compound; symmetry; system; method; remark; result
VPd3; Pm-3m, no. 221; +1% (001) biaxial strain, out-of-plane dimension fixed; AM05; doubtful; mean Fermi velocity 2.072 10⁵ m/s
Pb2SSe; R-3m; -; r2SCAN; -; volume 28.0 Å³/atom
TiCoNi2; P4/mmm, no. 123; (001)-plane biaxial strain: -2%; r2SCAN+SOC; -; magnetic moment 0.21 μB/atom
NiRuGe2; P21/m; -; HSE06; -; density of states within about 0.2 eV of the Fermi level 0.269 states/eV per atom
InAl3P2SbAs; Cm, no. 8; (100)-plane biaxial strain: -2%; PBEsol; doubtful; electron effective mass 0.32 m_e
Pb3GeSi10; R3m; on the lattice of Sn3GeSi10; PBEsol; -; computed band gap 0.00 eV
BaHfAs2O8; P-3m1, no. 164; -; SCAN; -; formation energy -2.45 eV/atom
Au2In; C2/m, no. 12; -; PBEsol; -; "density 15.02 g/cm³; mean distance to the nearest neighbour 2.798 Å; lattice constant a 10.56 Å; lattice constant b 3.279 Å; lattice constant c 6.927 Å; β of the conventional cell 110.3 °"